DFT results

When electrons in InGa3As4 [P-43m] is calculated with HSE06 with spin–orbit coupling, the thermopower S with 1e+18 carriers/cm³ at 600 K is -230 μV/K and the thermopower S with 1e+19 carriers/cm³ at 600 K is -89 μV/K.
When monoclinic La2BiO5 [C2] is calculated with DFT (r2SCAN) (remark: signs depend on the cell's orientation), the piezoelectric modulus e14 is -0.08 C m⁻², the piezoelectric modulus e16 is -0.24 C m⁻², the piezoelectric modulus e21 is 0.21 C m⁻², the piezoelectric modulus e22 is -0.60 C m⁻², the piezoelectric modulus e23 is 0.22 C m⁻² and the piezoelectric modulus e25 is -0.03 C m⁻².
When titanium aluminum carbide 312 MAX phase is calculated with DFT (r2SCAN), the Ti root mean square displacement (1D RMSD) at 298 K is 0.052 Å, the Al root mean square displacement (1D RMSD) at 298 K is 0.087 Å and the C root mean square displacement (1D RMSD) at 298 K is 0.059 Å.
When orthorhombic Na3NpO4 [Fmmm] is calculated with DFT (r2SCAN), the dNN(Np–O) is 1.97 Å and the dNN(Na–O) is 2.37 Å.